Computed values

## β-Si3N4(0001) with 6.0 NH2 and 6.0 NH per nm², band of the antisymmetric Si-Cl stretch of Cl bonded to Si (one mode per cell) at the reacting site after the step N-H* + SiHCl3 → N-SiHCl2* + HCl, 1.5 nm² cell
rev-vdW-DF2 results
remark: such values missed their lab check in r2SCAN+rVV10; the product may have lower forms; less sure, as it couples to atoms that were held
harmonic vibrational frequency: 529 cm⁻¹

## layered hexagonal (held flat) Al0.75Sc0.25N with Zr on 6.25% of the cation sites and compensating vacancies on 2.08% of the cation sites, clamped to the wurtzite phase's (0001) plane at -3% biaxial strain, one quasi-random Al32Sc12Zr3N48 cell
r²SCAN+rVV10 results
Al effective coordination number: 3.2
mean bond length at Al sites: 1.795 angstrom
Sc effective coordination number: 3.9
mean bond length at Sc sites: 2.007 angstrom
Zr effective coordination number: 4.2
mean bond length at Zr sites: 2.019 angstrom

## α-cristobalite SiO2(101) with 4.9 OCH3 per nm², one impact of a neutral 25 eV Ar atom, incident along the normal, on a line that passes 2.00 Å from H 1.9 Å above the top and 1.51 Å from H 0.6 Å above the top, slab at 0 K
r²SCAN molecular dynamics results
remark: not checked against measurements; one trajectory, not a mean
z_top − z_Ar for the Ar that stays, relaxed, with z_top the host's highest atom: 3.5 angstrom
distance from the Ar that stays to the nearest O atom (after relaxing): 2.58 Å
number of ruptured slab bonds left unhealed between the remaining atoms after relaxation: 0.00
number of new bonds in the slab between the atoms that remain, after relaxing: 0.00

## Zn vacancy near the buried interface between amorphous HfO2 (top) and amorphous InGaZn4O7 (bottom), 2.2 Å into the a-InGaZn4O7 from interface 1
HISS results
remark: one site in one model; a metastable level in HSE06; the glass itself may hold the carrier; the defect moves or rebonds away from this site; includes a wider rearrangement of the stack; the same calculation in HSE06 missed its lab check
trap energy E_T − E_V for the +1/0 transition, with respect to the a-InGaZn4O7 valence band: 2.42 eV